DFT results

Calculations on Y4SiAs2S in P2/m with r2SCAN meta-GGA yield an absorption of a small sphere in water (400 to 700 nm) of 14 μm²/μm³ and an absorption of a small sphere in water (700 to 1350 nm) of 7.3 μm²/μm³.

Calculations on Sc3RuC4 (scandium ruthenium carbide) in C2/m with r2SCAN meta-GGA yield an absorption of a small sphere in water (400 to 700 nm) of 13 μm²/μm³ and an absorption of a small sphere in water (700 to 1350 nm) of 4.7 μm²/μm³.